First-principles data

PBE predicts that CdInAlO4 (space group R3m, no. 160) (under uniaxial strain of -1% in the [0001] direction) has a strain energy E_s of 0.750 meV per atom and a uniaxial normal stress (compression negative) of -1.796 GPa.
PBE predicts that Ga8P7As (space group F-43m) (+1.5% biaxial strain in the (111) plane) has a strain energy E_s of 4.491 meV per atom.
Tersoff (force field) gives GeSi2 (space group C2/c, no. 15) ((001) in-plane biaxial strain of -1.2%) a strain energy E_s of 3.906 meV per atom and a ⟨σ_∥⟩ (tension positive) of -2.535 GPa.
Tersoff (force field) predicts that C5Si (space group P3m1, no. 156) ((0001) in-plane biaxial strain of +0.75%) (remark: doubtful: it relaxed to a cell whose proportions differ from the given one's by over 8%) has a strain energy E_s of 18.44 meV per atom and a ⟨σ_∥⟩ (tension positive) of 48.13 GPa.
PBEsol gives hcp La (space group P63/mmc, no. 194) ((0001) in-plane biaxial strain of +1.6%) (remark: doubtful) a strain energy E_s of 2.235 meV per atom.
LDA predicts that Al3In (space group I4/mmm) (+1% biaxial strain in the (001) plane) (remark: doubtful: the k-mesh, or the interpolation on it, may be too coarse) has a strain energy E_s of 0.631 meV per atom and a ⟨σ_∥⟩ (tension positive) of 0.380 GPa.
PET-OMat-S (machine-learned potential) predicts that 10H-ZnS (space group P63mc) (+3% biaxial strain in the (10-10) plane) has a strain energy E_s of 14.19 meV per atom and a ⟨σ_∥⟩ (tension positive) of 3.634 GPa.
MACE-MPA-0+D3(BJ) (machine-learned potential) gives HfZr3Se8 (space group P-3m1, no. 164) (+1.5% biaxial (0001) strain at constant perpendicular cell length) a strain energy E_s of 4.122 meV per atom and a ⟨σ_∥⟩ (tension positive) of 1.741 GPa.
PBEsol gives In6AlP4As3 (space group R3m, no. 160) (under uniaxial strain of -0.5% in the [0001] direction) a strain energy E_s of 0.214 meV per atom and a uniaxial normal stress (compression negative) of -0.519 GPa.
MACE-MPA-0 (machine-learned potential) gives Na2Ti2Sb2O (space group I4/mmm, no. 139) ((110) in-plane biaxial strain of +3.6%) a strain energy E_s of 16.95 meV per atom and a ⟨σ_∥⟩ (tension positive) of 3.273 GPa.
PET-OMat-S (machine-learned potential) gives Co9Cu5 (space group P3m1) (-2.4% biaxial strain in the (0001) plane, other dimensions held) a strain energy E_s of 18.43 meV per atom and a ⟨σ_∥⟩ (tension positive) of -11.40 GPa.
PBE predicts that ZnTe (space group F-43m) (+1.5% uniaxial strain along [110]) has a strain energy E_s of 1.112 meV per atom and a uniaxial normal stress (compression negative) of 0.866 GPa.
optB88-vdW predicts that SnGe3O8 (space group P2, no. 3) (+2% strain along the [001] axis, no transverse cell relaxation) has a strain energy E_s of 4.389 meV per atom and a uniaxial normal stress (compression negative) of 6.691 GPa.
PET-OMat-S (machine-learned potential) gives rammelsbergite (NiAs2) (space group Pnnm) (+3.6% uniaxial strain along [010], other dimensions held) a strain energy E_s of 15.58 meV per atom and a uniaxial normal stress (compression negative) of 7.953 GPa.
SevenNet-0 (machine-learned potential) gives WC-type MoP ((0001) in-plane biaxial strain of -2%) a strain energy E_s of 8.397 meV per atom and a ⟨σ_∥⟩ (tension positive) of -4.592 GPa.
PBE gives Sr2ZrSnO6 (space group I4/m) (+1% biaxial strain in the (110) plane) a strain energy E_s of 2.621 meV per atom and a ⟨σ_∥⟩ (tension positive) of 2.918 GPa.